- reaction Al(EtCp)Cl* → AlCl* + (EtCp)* on Al-terminated RuAl(100): harmonic transition-state theory on rev-vdW-DF2 (remark: this method missed its lab check on barriers; no saddle, and the path may rise further) log10 k_fwd (s⁻¹) at 200 °C 9.9, log10 k_fwd (s⁻¹) at 300 °C 10.3, log10 k_fwd (s⁻¹) at 400 °C 10.6, log10 of the reverse rate constant in s⁻¹ at 300 °C, per site at unit coverages 10.4
- decomposition of surface-bound CH2NH2 to surface-bound CH2NH and hydrogen adatom on Ru(10-15): harmonic transition-state theory on rev-vdW-DF2 (remark: this method missed its lab check on barriers) log10 k_fwd (s⁻¹) at 200 °C 4.2, log10 k_fwd (s⁻¹) at 300 °C 5.7, log10 k_fwd (s⁻¹) at 400 °C 6.9, log10 of the reverse rate constant in s⁻¹ at 300 °C, per site at unit coverages 2.1
- decomposition of adsorbed Rh(CH2CHCH2)(CO) to adsorbed Rh(CO) and adsorbed CH2CHCH2 on Al/Rh-terminated RhAl(110): harmonic transition-state theory on optB88-vdW//rev-vdW-DF2 (remark: the same calculation in rev-vdW-DF2 missed its lab check on barriers; close to its periodic image, so may depend on the cell's size) log10 k_fwd (s⁻¹) at 200 °C 1.7, log10 k_fwd (s⁻¹) at 300 °C 3.6, log10 k_fwd (s⁻¹) at 400 °C 4.9, log10 of the reverse rate constant in s⁻¹ at 300 °C, per site at unit coverages 7.3
- the reaction MoCp(CO)2* → Mo(CO)2* + (Cp)* on Mo(111): harmonic transition-state theory on optB88-vdW//rev-vdW-DF2 (remark: the same calculation in rev-vdW-DF2 missed its lab check on barriers; DFT didn't follow the whole path) log10 k_fwd (s⁻¹) at 200 °C 0.6, log10 k_fwd (s⁻¹) at 300 °C 2.9, log10 k_fwd (s⁻¹) at 400 °C 4.6, log10 of the reverse rate constant in s⁻¹ at 300 °C, per site at unit coverages 1.6